| compound | symmetry | case | theory | remark | result |
|---|---|---|---|---|---|
| the reaction cyclo[C(C(C)(CH2))CCHC(CH2)CHCH]* + O* → cyclo[C(C(C)(CH2))CCC(CH2)CHCH]* + OH* on Ru(10-15) | - | - | r2SCAN+rVV10//rev-vdW-DF2 | the same calculation in rev-vdW-DF2 missed its lab check; a lower minimum lies just before the saddle | ΔE‡ from the separately adsorbed reactants 1.52 eV |
| reaction Hhfac* → hfac* + H* on Rh(111) | - | Hhfac: hexafluoroacetylacetone (enol), hfac: hexafluoroacetylacetonate | r2SCAN+rVV10//rev-vdW-DF2 | the same calculation in rev-vdW-DF2 missed its lab check; the slab's lower magnetic state isn't used | intrinsic activation energy of the surface step, from the adsorbed reactant 0.89 eV; saddle-point energy with respect to the gaseous reactant -1.65 eV |
| thermal ALD of NiSi2 on a silicon-terminated NiSi2(111) substrate with bis(cyclopentadienyl)nickel as the precursor followed by Si2H6 as the co-reactant | - | doses: 10 Pa for 2 s then 100 Pa for 10 s, with 5 s purges | a mean-field microkinetic model on optB88-vdW//rev-vdW-DF2 (worse than guessing on published processes) | this model missed its lab check; growth from the precursor alone may be false; the model has no sink for the precursor's carbon, so any that stays limits growth; no sign that the precursor is stable | ALD window upper limit (scan range 50–400 °C) 400 °C |
| amorphous In-Ga-Zn oxide (In:Ga:Zn = 5:1:3) | - | In atom (bonded to 6 O at 2.10 to 2.44 Å), defect-free, quenched sample 2 | r2SCAN with semicore states | such values missed their lab check, which had only other elements; a learned potential made the glass | ¹¹⁵In quadrupole coupling C_Q (eQV_zz/h) 127 MHz |
| interstitial O in amorphous InGaZnO4 of low density (5.24 g/cm³) | - | at a site where it rests at charge 0 as a peroxide ion, with O bonded to Ga at 1.93 Å, In at 2.28 Å, and O bonded to Zn at 1.96 Å, In at 2.22 Å, Fermi level at the conduction band minimum, against ½O2 | HISS | a learned potential made the glass; not checked against measurements, and a related check on crystals missed; a single hole may be bound too weakly; one site in one model; a lower form of another sort isn't counted | ΔE_f (charge -1) 0.13 eV |
| D022 TaNi3 | I4/mmm | - | TASK | not checked against measurements | resistivity–mean free path product for transport along a, constant-λ approximation 12.7 ×10⁻¹⁶ Ω m²; c-axis ρ₀λ figure of merit in the constant-mean-free-path approximation 14.9 ×10⁻¹⁶ Ω m²; direction-averaged ρ₀λ product (constant mean free path approximation) 13.4 ×10⁻¹⁶ Ω m² |
| TiAl | P4/mmm | F trapped at a vacancy of Al, F next to 4 Ti | r2SCAN+rVV10 on rescaled r2SCAN geometries | not checked against measurements; run without spin, though r2SCAN would give the crystal moments | interstitial F–vacancy binding energy without zero-point correction (positive = attractive) 2.03 eV; F–vacancy binding energy (relative to interstitial F, positive for attraction, with r2SCAN ZPE correction) 2.04 eV |
| Cu at an W site in a-W2C | - | avg. over sites | r2SCAN | not checked against measurements; a learned potential made the glass; some hops end in hardly any well; sites were chosen for an easy hop of the host's atom | energy barrier for hopping into an adjacent W vacancy 0.27 eV |
| gaseous CrMe | - | name: methylchromium | ωB97M-V without VV10//ωB97X-D3(BJ) | - | dipole moment μ 2.73 D |
| bare W(110) surface | - | reaction Mo(CO)6 → Mo(CO)5* + CO* at a full inhibitor layer of octylphosphonic acid (bound by OctPO3H2 → PC8H18O3* + ½ H2; 5.4 per nm²), less one molecule per cell,, 1.48 nm² supercell | rev-vdW-DF2//r2SCAN+rVV10 | not checked against measurements; the inhibitors move aside, over an unknown barrier; the reference layer relaxed to a lower form; the top may be a constrained point on the way into the layer | transition-state energy relative to the separated reactants 3.90 eV; transition-state destabilization by the inhibitor (positive if raised), inhibited minus uninhibited surface at their respective best sites 8.74 eV |
| 3C-SiC (F-43m) with Ge on 6.25% of the C sites (3.0×10²¹ cm⁻³) | - | periodic array of neutral dopants, at the undoped r2SCAN lattice, no spin-orbit coupling | HSE06 on r2SCAN geometries | not checked against measurements | ratio of free-carrier concentration in the host bands to dopant concentration 0.00; calculated bandgap of the undoped material 2.223 eV; calculated eigenvalue gap between occupied and empty bands of the doped system on the k-mesh used 1.080 eV |
| In-Ga-Zn oxide (amorphous, 2:1:1 metal atomic ratio) | - | In atom (bonded to 5 O at 2.04 to 2.17 Å), quenched sample no. 2, free of defects | r2SCAN with semicore states | such values missed their lab check, which had only other elements; a learned potential made the glass | ¹¹⁵In quadrupole coupling C_Q (eQV_zz/h) 249 MHz |